r²SCAN gives heavily cadmium-doped 3C-SiC (F-43m, doping concentration 1.5×10²¹ cm⁻³, 3.12% Si-site substitution) (regularly spaced neutral dopants, constrained to the pristine r2SCAN cell, no SO coupling) (remark: not checked against measurements) a shift of the conduction band edge on doping (aligned at the host's cores) of 0.186 eV, a spectral weight kept by the conduction band edge of 92 %, a share of the conduction band edge on Cd of 4.0 % and a spin splitting of the conduction band edge (minority minus majority) of 0.024 eV.

r²SCAN predicts that Zn-doped 4H-SiC (P6₃mc, 1.3×10²¹ cm⁻³, 2.78% of Si sites substituted) (neutral dopant in a periodic supercell, hexagonal site with 4 C neighbors, undoped r2SCAN lattice parameters, 3m site symmetry, without SOC) (remark: not checked against measurements; another form is close in energy, and other methods may prefer it) has a shift of the conduction band edge on doping (aligned at the host's cores) of 0.130 eV, a spectral weight kept by the conduction band edge of 97 %, a share of the conduction band edge on Zn of 0.9 % and a spin splitting of the conduction band edge (minority minus majority) of 0.025 eV.